Computed values

| Formula | Space group | System | Theory | Remark | Result |
|---|---|---|---|---|---|
| C₃H₃BrN₂Se₃ | P2₁/m | - | r²SCAN+rVV10 | - | hole eff. mass (directional harmonic avg.) 2.067 m0 |
| H₂Ca₂O₃ | P3̄m1 | +0.8% [112̄0] uniaxial strain | DFT (LDA) | doubtful | hole eff. mass (directional harmonic avg.) 1.331 m0 |
| KCsGe₂H₆ | Pm | - | DFT (LDA) | - | hole eff. mass (directional harmonic avg.) 1.206 m0 |
| Sn₂Zr₂S₇Se | Cm | - | DFT-PBEsol | doubtful: the gap is so narrow that the bands may be inverted | hole eff. mass (directional harmonic avg.) 0.396 m0 |
| Mg2PbZnSe4 | Pm | - | DFT-PBEsol | doubtful | hole eff. mass (directional harmonic avg.) 0.424 m0 |
| magnesium aluminum selenide Mg₂Al₂Se₅ | P3̄m1 | at 3 GPa | r²SCAN+D3(BJ) | - | hole eff. mass (directional harmonic avg.) 0.672 m0 |
| lithium scandium tin oxide LiScSn₂O₆ | R3 | - | DFT (LDA) | doubtful | hole eff. mass (directional harmonic avg.) 3.363 m0 |
| calcium lithium arsenide CaLiAs | P6̄m2 | - | DFT-PBEsol | doubtful: the gap is so narrow that the bands may be inverted | hole eff. mass (directional harmonic avg.) 0.715 m0 |
| TiHfS₃Se | Cm | - | MS-PBEl | - | hole eff. mass (directional harmonic avg.) 0.259 m0 |
| Ca2AuO2I | R-3m | - | DFT-PBEsol | - | hole eff. mass (directional harmonic avg.) 0.536 m0; polycrystalline shear modulus in the Voigt-Reuss-Hill approximation 23.06 GPa; VRH Young's modulus 61.11 GPa; elastic tensor component C11 98.35 GPa; elastic tensor component C12 46.22 GPa |
| stannite InMn₂CuSe₄ | - | -1% [110] uniaxial strain | r²SCAN+rVV10 | - | hole eff. mass (directional harmonic avg.) 1.107 m0; highest spin magnetic moment among all atomic sites 4.326 μ_B; strain energy 0.391 meV/atom; uniaxial tensile stress (negative in compression) -0.510 GPa |
| ordered In₀.₅Al₀.₅N | Pca2₁ | fixed GaAlN₂ cell | DFT (LDA) | - | hole eff. mass (directional harmonic avg.) 0.688 m0 |